Calculated properties

[r²SCAN] V4Rh [C2/m, #12], (001) facet, 13.1 Å slab: density of electronic states g(E) within roughly 0.2 eV on either side of the Fermi level = 1.013 states/eV per atom
[optB88-vdW] Au4Si, film with its surfaces parallel to the (110) planes, ≈8 Å thick, Au → Cd substitution at the outermost Au sites: density of electronic states g(E) within roughly 0.2 eV on either side of the Fermi level = 0.421 states/eV per atom